Computed values

When the reaction MoO2(acac)2* → MoO2(acac)* + acac* on Mo(321) precovered with 5.4 CH3 per nm² (1.67 nm² cell, acac: acetylacetonate) is calculated with harmonic transition-state theory on RPBE//rev-vdW-DF2 (remark: the barrier may be far too high, as the path may not begin at the reactant's lowest pose; the layer rearranges into a higher form than its reference, and a lower one may exist; the search may have missed a lower arrangement of the layer; DFT didn't follow the whole path; may be too fast, as any rise to the separated fragments isn't counted), the common logarithm of the reaction probability per surface collision from the gas phase at 300 °C, layer blocking not included is -18.7. We ran harmonic transition-state theory on optB88-vdW//rev-vdW-DF2 on the reaction chd* → cyclo[CH2CHCHCHCHCH]* + H* on Ru(0001) precovered with 1.3 PhEt per nm² (1.59 nm² cell, PhEt: ethylbenzene, chd: 1,3-cyclohexadiene) (remark: the same calculation in rev-vdW-DF2 missed its lab check on clean surfaces' barriers; any barrier to entering the layer is left out; may be too fast, as any rise to the separated fragments isn't counted) and found that its common logarithm of the reaction probability per surface collision from the gas phase at 300 °C, layer blocking not included is 0.0.